Calculated properties

1. one Sr atom on free-standing graphene with a six-atom hole (one ring) whose 6 rim atoms are replaced by N: rev-vdW-DF2 on r2SCAN+rVV10 geometries (remark: the same calculation in r2SCAN+rVV10 missed its lab check) binding energy at the most stable site, relative to the free atom (positive = bound) 7.35 eV, energy of the lowest-energy site referenced to the adatom on the pristine sheet -6.42 eV